Bi12ZnO20 [I23] / r2SCAN (remark: with most of the surface rearranged) / weighted surface energy γ̄ (Wulff shape): 0.34 J/m^2 / flatness of the minimum-surface-energy crystal shape: 1 / degree of elongation of the equilibrium particle shape: 1 / degree of sphericity of the equilibrium crystal habit: 0.97 / 5 nm particle formation energy: -1.178 eV/atom
V5S9 [C2/m] / r2SCAN / weighted surface energy γ̄ (Wulff shape): 0.29 J/m^2 / fractional area of the dominant set of symmetry-equivalent faces on the Wulff polyhedron: 46 % / flatness of the minimum-surface-energy crystal shape: 2.19 / degree of elongation of the equilibrium particle shape: 1.35 / degree of sphericity of the equilibrium crystal habit: 0.77 / 5 nm particle formation energy: -1.033 eV/atom
β-SiZr [Cmcm] / r2SCAN / weighted surface energy γ̄ (Wulff shape): 1.73 J/m^2 / fractional area of the dominant set of symmetry-equivalent faces on the Wulff polyhedron: 72 % / flatness of the minimum-surface-energy crystal shape: 1.01 / degree of elongation of the equilibrium particle shape: 1.22 / degree of sphericity of the equilibrium crystal habit: 0.89 / 5 nm particle formation energy: -0.724 eV/atom
rhombohedral Ba5O15Ru4 [R-3m] / r2SCAN / weighted surface energy γ̄ (Wulff shape): 0.55 J/m^2 / flatness of the minimum-surface-energy crystal shape: 1.37 / degree of elongation of the equilibrium particle shape: 1 / 5 nm particle formation energy: -1.995 eV/atom
monoclinic O5V2 [C2/m] / r2SCAN / weighted surface energy γ̄ (Wulff shape): 0.21 J/m^2 / fractional area of the dominant set of symmetry-equivalent faces on the Wulff polyhedron: 54 % / flatness of the minimum-surface-energy crystal shape: 2.36 / degree of elongation of the equilibrium particle shape: 1.43 / degree of sphericity of the equilibrium crystal habit: 0.69 / 5 nm particle formation energy: -2.436 eV/atom
orthorhombic K2NiO3 [Pnma] / r2SCAN+U / weighted surface energy γ̄ (Wulff shape): 0.32 J/m^2 / fractional area of the dominant set of symmetry-equivalent faces on the Wulff polyhedron: 84 % / flatness of the minimum-surface-energy crystal shape: 1.38 / 5 nm particle formation energy: -1.154 eV/atom
Zr6TaIn3C6Bi2 [P-3m1], face: (0 1 8) / r2SCAN+rVV10 / weighted surface energy γ̄ (Wulff shape): 0.55 J/m^2 / fractional area of the dominant set of symmetry-equivalent faces on the Wulff polyhedron: 70 % / flatness of the minimum-surface-energy crystal shape: 5.38 / degree of elongation of the equilibrium particle shape: 1 / degree of sphericity of the equilibrium crystal habit: 0.56 / 5 nm particle formation energy: -0.599 eV/atom
In2HfO3 [Pnma] / r2SCAN+rVV10 (remark: with most of the surface rearranged) / weighted surface energy γ̄ (Wulff shape): 0.45 J/m^2 / fractional area of the dominant set of symmetry-equivalent faces on the Wulff polyhedron: 67 % / flatness of the minimum-surface-energy crystal shape: 1.22 / degree of elongation of the equilibrium particle shape: 1.45 / degree of sphericity of the equilibrium crystal habit: 0.85 / 5 nm particle formation energy: -2.105 eV/atom
Sr5Ta6O20 [P-1] / r2SCAN / weighted surface energy γ̄ (Wulff shape): 0.85 J/m^2 / fractional area of the dominant set of symmetry-equivalent faces on the Wulff polyhedron: 48 % / flatness of the minimum-surface-energy crystal shape: 2.28 / degree of elongation of the equilibrium particle shape: 1.05 / degree of sphericity of the equilibrium crystal habit: 0.81 / 5 nm particle formation energy: -3.194 eV/atom
tetragonal Ba2Sb [I4/mmm] / r2SCAN+rVV10 / weighted surface energy γ̄ (Wulff shape): 0.48 J/m^2 / fractional area of the dominant set of symmetry-equivalent faces on the Wulff polyhedron: 33 % / flatness of the minimum-surface-energy crystal shape: 1 / degree of elongation of the equilibrium particle shape: 1.05 / degree of sphericity of the equilibrium crystal habit: 0.91 / 5 nm particle formation energy: -0.932 eV/atom
BaB3N4H [Pnma] / r2SCAN / weighted surface energy γ̄ (Wulff shape): 0.73 J/m^2 / fractional area of the dominant set of symmetry-equivalent faces on the Wulff polyhedron: 44 % / flatness of the minimum-surface-energy crystal shape: 1.07 / 5 nm particle formation energy: -1.070 eV/atom
orthorhombic S2Ti [Pnma] / r2SCAN+rVV10 / weighted surface energy γ̄ (Wulff shape): 0.43 J/m^2 / fractional area of the dominant set of symmetry-equivalent faces on the Wulff polyhedron: 52 % / flatness of the minimum-surface-energy crystal shape: 2.38 / degree of elongation of the equilibrium particle shape: 1.28 / degree of sphericity of the equilibrium crystal habit: 0.78 / 5 nm particle formation energy: -1.423 eV/atom
monoclinic Ba2O6ReTl [P2_1/c] / r2SCAN / weighted surface energy γ̄ (Wulff shape): 0.44 J/m^2 / fractional area of the dominant set of symmetry-equivalent faces on the Wulff polyhedron: 48 % / flatness of the minimum-surface-energy crystal shape: 1.08 / degree of elongation of the equilibrium particle shape: 1.04 / degree of sphericity of the equilibrium crystal habit: 0.88 / 5 nm particle formation energy: -2.212 eV/atom
tetragonal Hg3STe2 [P-4m2] / r2SCAN+rVV10 (remark: with most of the surface rearranged) / weighted surface energy γ̄ (Wulff shape): 0.25 J/m^2 / fractional area of the dominant set of symmetry-equivalent faces on the Wulff polyhedron: 41 % / flatness of the minimum-surface-energy crystal shape: 1 / degree of elongation of the equilibrium particle shape: 1 / degree of sphericity of the equilibrium crystal habit: 0.91 / 5 nm particle formation energy: -0.092 eV/atom
tetragonal Au2HgSnTe4 [I-42m] / r2SCAN+rVV10 (remark: with most of the surface rearranged) / weighted surface energy γ̄ (Wulff shape): 0.27 J/m^2 / fractional area of the dominant set of symmetry-equivalent faces on the Wulff polyhedron: 39 % / flatness of the minimum-surface-energy crystal shape: 1.67 / degree of elongation of the equilibrium particle shape: 1 / degree of sphericity of the equilibrium crystal habit: 0.89 / 5 nm particle formation energy: 0.000 eV/atom
cubic Nb4W5 [Im-3m] / r2SCAN / weighted surface energy γ̄ (Wulff shape): 2.92 J/m^2 / flatness of the minimum-surface-energy crystal shape: 1 / degree of elongation of the equilibrium particle shape: 1 / degree of sphericity of the equilibrium crystal habit: 0.94 / 5 nm particle formation energy: 0.347 eV/atom